First-principles data

Formula	Symmetry	Case	Method	Remark	Result
V4ZnGeC2	P-6m2	sulfur substituting for carbon, 1 in every 8 substituted	LDA	-	electronic density of states near the Fermi level (within about 0.4 eV) 0.668 states/eV per atom
Ba3SiCl2	Immm	(100) surface, 9.4 Å film	PBEsol	-	workfunction 2.21 eV
(110)-oriented Hf4MnRh3 surface	P4/mmm	9.1 Å thick film	HSE06	doubtful: it includes the strain energy of another functional's geometry	specific surface energy 1.86 J/m^2
Tl2SeCl2Br4	I4/m	neutral bromine-on-chlorine antisite, 36-atom host supercell	OFR2	-	calculated max. energy gap near EF 1.726 eV; calculated gap between the highest occupied and lowest unoccupied levels 1.726 eV
Sr2Sn3O8	C2/m	-	N12	-	me* 0.38 m_0
ZrTi3Te12	Cm	-	LDA	doubtful: it includes the strain energy of another functional's geometry	E_f -0.56 eV/atom
Fe3Co	P4/nmm	neutral vacant iron site (site 1 of 3), Co-rich limit, 32-atom supercell	MACE-MPA-0 (machine-learned potential)	-	defect formation energy 2.12 eV
BaSrCuSb	F-43m	-	HSE06	-	calculated band gap 0.57 eV
LaAlGe	P63/mmc	Hf substituting for La (site 1 of 2), 1 in 12	r2SCAN+SOC	-	substitutional energy 2.47 eV
YInSe3	R3m	arsenic substituting for selenium (next to 1 In), 1 in every 21 substituted	rVV10	-	substitutional energy 2.10 eV
CaAlAsO	P63mc	-	sX-LDA	-	calculated band gap 2.53 eV
Hf3PtCu2Zn3	P-62m	-	HSE06	-	calculated band gap 0.00 eV